Simulation summary

Co3MnSe4 (space group P-43m) was studied in r²SCAN, where its distance to the next valence band of its spin equals 0.18 eV. Within r2SCAN+rVV10, Cu$_{3}$InTiTe$_{4}$ (space group No. 11) is found to have an electrons per atom (filled shells, Cu 3d) of 9.8, a band centre from the valence band top (filled shells, Cu 3d) of -2.76 eV, an electrons per atom (filled shells, In 5s) of 1.9, a band centre from the valence band top (filled shells, In 5s) of -4.08 eV, an electrons per atom (filled shells, In 5p) of 1.0 and an electrons per atom (filled shells, Ti 3d) of 2.9. Sr$_{3}$Pb$_{3}$SnS$_{8}$ (space group No. 166) was studied in r2SCAN+rVV10, where its volume equals 27.9 Å³/atom. Within r²SCAN, LaPd$_{2}$Cu (space group No. 166) is found to have a quadrupole coupling size (Pd) of 164 MHz, a highest NQR line (Pd) of 49.3 MHz, a field gradient Vzz (Cu) of 4.86 ×10²¹ V/m², a field gradient's asymmetry (Cu) of 0.00, a quadrupole coupling size (Cu) of 25.9 MHz and a highest NQR line (Cu) of 12.9 MHz. Within HSE, Na$_{2}$LiRhH$_{4}$ (space group No. 63) is found to have a theoretical band gap of 1.45 eV. Within HSE, Rb$_{4}$LaCe$_{3}$S$_{8}$ (space group No. 166) is found to have a theoretical band gap of 3.00 eV. YbBr3 (space group C2/m) was studied in HSE, where its theoretical least direct gap equals 2.52 eV. Ta$_{5}$FeRu$_{4}$ (space group No. 123) was studied in r²SCAN, where its interband ε2 (0.5 eV) equals 73, its interband ε2 (0.75 eV) equals 60, its interband ε2 (1 eV) equals 38, its interband ε2 (1.25 eV) equals 31, its interband ε2 (1.5 eV) equals 26 and its interband ε2 (2 eV) equals 22.